| Crystal | Space group | System | Functional | Remark | Surface formation energy [J/m²] |
|---|---|---|---|---|---|
| HfPtGe | P-62m | (10-10) surface, 11.6 Å film | r2SCAN+SOC | doubtful: it includes the strain energy of another functional's geometry | 2.22 |
| Ir5Rh | Amm2 | (110) face, 5.8 Å film | GAM | doubtful: it includes the strain energy of another functional's geometry | 2.59 |
| Ag3In | Pmmn | (001) face, 10.2 Å film | PET-MAD-S 1.6 (machine-learned potential) | - | 0.78 |
| MgRh5Zn4 | P4/mmm | (110) face, 8.5 Å film | PET-OMAD-S (machine-learned potential) | - | 1.78 |